Q: What does DFT-r2SCAN give for Sr₂CuAgP₂ (P-6m2)?
A: The calculated lowest direct bandgap is 0.687 eV.

Q: What does BEEF-vdW give for Ir₂PdZn₄ (I4/mmm)?
A: The average volume per atom is 15.9 Å3/atom.